At the r2SCAN meta-GGA level, a neutral vacant Au site (Vac_{Au}) in CaLaAuSi3 (space group Fmmm) shows a change in total cell magnetization due to one vacancy of 0.00 Bohr magnetons.
At the r2SCAN meta-GGA level, a neutral vacant Ho site (Vac_{Ho}) in HoPtIn (space group P-62m) (remark: 4f moments left out) shows a change in total cell magnetization due to one vacancy of 0.00 Bohr magnetons.
At the r2SCAN meta-GGA level, a neutral Zn vacancy in Rb2Zn3S4 (space group Ibam) shows a change in total cell magnetization due to one vacancy of 0.00 Bohr magnetons.
At the r2SCAN meta-GGA level, a neutral vacant Zn site (Vac_{Zn}) in ilmenite-type ZnGeO3 (space group R-3) shows a change in total cell magnetization due to one vacancy of 1.88 Bohr magnetons.
At the r2SCAN meta-GGA level, a neutral vacant Zn site (Vac_{Zn}) in Cu2ZnIn2S5 (space group C222_1) shows a change in total cell magnetization due to one vacancy of 0.00 Bohr magnetons.
At the r2SCAN meta-GGA level, a neutral Rh vacancy in Rh2S3 (space group Pbcn) shows a change in total cell magnetization due to one vacancy of 0.00 Bohr magnetons.
According to r2SCANh, a neutral Te vacancy in YInTe2 (space group R-3m) has a change in total cell magnetization due to one vacancy of 0.00 Bohr magnetons.
According to r2SCAN+rVV10, a neutral vacant Te site (Vac_{Te}) in ZrAsTe (space group Immm) has a change in total cell magnetization due to one vacancy of 0.00 Bohr magnetons.
According to r2SCAN meta-GGA, a neutral vacant Mn site (Va_{Mn}) in VMnGa8 (space group Pm-3m) has a change in total cell magnetization due to one vacancy of 1.3 Bohr magnetons.
According to r2SCAN meta-GGA, a neutral vacant Fe site (Vac_{Fe}) in Fe3Pd4 (space group C2/m) has a change in total cell magnetization due to one vacancy of -2.76 Bohr magnetons.
At the r2SCAN meta-GGA level, a neutral O vacancy in LiCuTa2O6 (space group R3) shows a change in total cell magnetization due to one vacancy of 0.00 Bohr magnetons.
According to r2SCAN+rVV10, a neutral Cu vacancy in CuZn2GaTe4 (space group I-42m) has a change in total cell magnetization due to one vacancy of 0.00 Bohr magnetons.
According to DFT (PBEsol), a neutral Ca vacancy in CaAg8Zn4 (space group I4/mmm) has a change in total cell magnetization due to one vacancy of 0.00 Bohr magnetons.
According to r2SCAN+rVV10, a neutral vacant Bi site (Vac_{Bi}) in C15 Au2Bi has a change in total cell magnetization due to one vacancy of 0.00 Bohr magnetons.
At the r2SCAN+rVV10 level, a neutral Ag vacancy in AgMg2InSe4 (space group Cm) shows a change in total cell magnetization due to one vacancy of 0.00 Bohr magnetons.
At the HSE06 hybrid DFT level, a neutral vacant O site (Vac_{O}) in Sr2GeO4 (space group P2_1/c) shows a change in total cell magnetization due to one vacancy of 0.00 Bohr magnetons.
According to r2SCAN meta-GGA, a neutral Co vacancy in Fe2Co3Si (space group P-3m1) has a change in total cell magnetization due to one vacancy of -2.47 Bohr magnetons.
According to r2SCAN meta-GGA, a neutral vacant Mg site (Vac_{Mg}) in Rb2Mg2S3 (space group C2/m) has a change in total cell magnetization due to one vacancy of 0.00 Bohr magnetons.
According to r2SCAN+rVV10, a neutral vacant S site (Vac_{S}) in InSbS4 (space group I-4) has a change in total cell magnetization due to one vacancy of 0.00 Bohr magnetons.
According to r2SCAN meta-GGA, a neutral vacant Si site (Vac_{Si}) in FER-type zeolite SiO2 (space group Immm) has a change in total cell magnetization due to one vacancy of 0.00 Bohr magnetons.
According to r2SCAN meta-GGA, a neutral La vacancy in LaRh3B2 (space group P6/mmm) has a change in total cell magnetization due to one vacancy of 0.00 Bohr magnetons.
At the r2SCAN meta-GGA level, a neutral vacant Ba site (Vac_{Ba}) in ordered Ba0.25Sr0.75Ag (space group Pm) shows a change in total cell magnetization due to one vacancy of 0.00 Bohr magnetons.
At the r2SCAN meta-GGA level, a neutral vacant Al site (Vac_{Al}) in Ho2Os2Al (space group Immm) (remark: 4f moments left out) shows a change in total cell magnetization due to one vacancy of 0.00 Bohr magnetons.
At the r2SCAN meta-GGA level, a neutral vacant Tb site (Vac_{Tb}) in monazite-type TbPO4 (remark: 4f moments left out) shows a change in total cell magnetization due to one vacancy of 1 Bohr magnetons.
At the r2SCAN meta-GGA level, a neutral vacant Ni site (Vac_{Ni}) in SrNiP (space group P-6m2) shows a change in total cell magnetization due to one vacancy of 0.00 Bohr magnetons.
According to r2SCAN meta-GGA, a neutral vacant N site (Vac_{N}) in LaTa2N4 (space group Cmcm) has a change in total cell magnetization due to one vacancy of 0.00 Bohr magnetons.
At the r2SCAN meta-GGA level, a neutral vacant O site (Vac_{O}) in Na2TiTeO6 (space group R3) shows a change in total cell magnetization due to one vacancy of 0.00 Bohr magnetons.
According to r2SCAN meta-GGA, a neutral vacant Cd site (Vac_{Cd}) in Cd5ZnO6 (space group C2/m) has a change in total cell magnetization due to one vacancy of 0.00 Bohr magnetons.
At the r2SCAN+rVV10 level, a neutral Ag vacancy in Ag2GeTeSe2 (space group Imm2) shows a change in total cell magnetization due to one vacancy of 0.00 Bohr magnetons.
According to r2SCAN meta-GGA, a neutral vacant La site (Vac_{La}) in LaInO (space group P4/nmm) has a change in total cell magnetization due to one vacancy of 0.00 Bohr magnetons.
According to r2SCAN meta-GGA, a neutral vacant Te site (Vac_{Te}) in CuGa2AsTe2 (space group I-4m2) has a change in total cell magnetization due to one vacancy of 0.00 Bohr magnetons.
According to r2SCAN meta-GGA, a neutral vacant In site (Vac_{In}) in spinel HgIn2S4 has a change in total cell magnetization due to one vacancy of 0.00 Bohr magnetons.